Calculated properties

Within HSE06, Ca on Ga's site next to Fe on Ga's site in wurtzite GaN [P63mc] (charge -1, spin 5/2, about Cs symmetry, nucleus: Fe with 4 N at 1.89 to 2.00 Å, part of the defect and with the most spin) (remark: transition-metal guests' couplings missed their lab check; the orbital term is left out, and may be large) is found to have a principal component of the ⁵⁷Fe hyperfine tensor (smallest in absolute value) of -14.7 MHz, a ⁵⁷Fe principal HFCC (middle of the three by magnitude) of -15.0 MHz, a largest-magnitude principal value of the ⁵⁷Fe hyperfine tensor of -15.7 MHz and a core-polarization contribution to the ⁵⁷Fe isotropic hyperfine coupling constant of -27.0 MHz.